Calculated properties

Crystal & Symmetry & System & Method & Result \\
\hline
orthorhombic perovskite KNbO$_{3}$(010) on cubic SrTiO$_{3}$(110) & - & - & r²SCAN+rVV10 & work per unit area to separate the interface into two free surfaces 2.76 J/m2; shortest interatomic distance across the interface 2.03 Å; interface dipole potential 0.232 eV \\
tetragonal NbPd$_{3}$(001) on hexagonal Hf$_{3}$Al$_{3}$C$_{5}$(0001) & - & - & r²SCAN+rVV10 & work per unit area to separate the interface into two free surfaces 3.91 J/m2; shortest interatomic distance across the interface 2.46 Å; contact potential 1.48 eV \\
tetragonal SrS$_{2}$(100) on monoclinic TaON(111) & - & - & r²SCAN+rVV10 & work per unit area to separate the interface into two free surfaces 0.944 J/m2; shortest interatomic distance across the interface 2.36 Å; interface dipole potential -0.545 eV \\
Zr$_{3}$Ti$_{2}$CuBi$_{3}$ & P6$_{3}$/mcm, hexagonal & (11-20) surface plane & r²SCAN+rVV10 & surface energy σ 1.40 J/m2 \\